| Compound | Space group | Case | Functional | Remark | Result |
|---|---|---|---|---|---|
| CaAu2Sn2 | I4/mmm | - | PBEsol+D3(BJ) | - | V/N 23.1 Å³ per atom |
| BiF₆K₃ | R3 | - | vdW-DF-cx | - | compression modulus 34 GPa |
| Co₃Ga₂InSc₆ | Cmmm | - | PET-OMat-S (machine-learned potential) | - | compression modulus 93 GPa |
| MgHg3S3Te | Pmn21 | on the lattice of CdHg3S3Te | PET-OMat-S+D3(BJ) (machine-learned potential) | without LO-TO splitting | highest phonon wavenumber at q = 0 (without LO–TO splitting) 330 cm⁻¹ |
| Cu₇Si | Fm3̄m | - | HSE12s | - | V/N 12.0 Å³ per atom |
| GaAlAsSb | Pmm2 | -1.5% biaxial strain in the (001) plane | HSE06 | - | calculated bandgap energy 0.81 eV |
| Ga4NP2Sb | P-4m2 | - | HSE06 | - | C33 129.4 GPa; C44 61.12 GPa; Poisson's ratio νH in the Hill approximation 0.256; Vickers hardness (empirical model) 7.920 GPa; longitudinal wave velocity of the polycrystalline aggregate 5.620 km/s; speed of sound (shear waves, polycrystal) 3.217 km/s |
| Se₅SnZn₄ | Imm2 | -0.5% biaxial strain in the (001) plane | DD-RSH-CAM | - | calculated Eg (direct) 1.870 eV |